Calculated properties

1. Si: the Si(001) surface with 3 Ge and 1 Si added, structure 354cc2: PBEsol energy from the start 0.49 eV